At the r²SCAN+rVV10 level, Al in place of Hf paired with a vacancy of O at the 180° domain wall on (010) in polar orthorhombic (Pca21) HfO2 (with the tetragonal pattern kept and the polar layers in register, charge +1, defect at (0, 0, 0) and (0.25, -0.25, 0.25) of the non-polar parent's cell, 3-fold O site, one defect per 53 Å² of wall) (remark: not checked against measurements; the defect partly reverses its neighbours; uncorrected for its images' field, which can attract the wall) shows an absolute energy difference between the two domains of 0.695 eV.